formula & system & theory & remark & barrier height ΔE‡ above the adsorbed pre-reaction complex [eV] & ΔETS vs. isolated reactants [eV] & reverse barrier height [eV] \\
\hline
amorphous SiO2 with 1.4 free OH per nm² & etch step (*O)2Si(OH)2 + H2O(g) → (*O)Si(OH)3 + *OH (H2O breaking the Si-O back bond; once the site has reacted with 1 H2O), at the Si that starts bonded to O at 1.61, O at 1.62, O at 1.63 and O at 1.63 Å, whose 1.63 Å bond breaks, 1.45 nm² cell & rev-vdW-DF2//r2SCAN+rVV10 & r2SCAN+rVV10 missed its lab check on barriers; a higher saddle may lie on the way; one patch of a glass that a learned potential made; one site of one small amorphous model; the surface is metastable, as it has a lower form & 1.35 & 0.72 & 0.94 \\